Computed values

rev-vdW-DF2 run on AlH(CH3)2 adsorbed on the CH3-precovered Al-terminated Al3Ti(110) surface (8.6 CH3/nm²), surface cell area 1.4 nm² (remark: an adsorbed state may be short-lived; the layer has a lower arrangement that the search missed; the layer is metastable) finished: Al-C bond length of the adsorbed species = 1.97 angstrom, Al-H bond length of the adsorbed species = 1.61 angstrom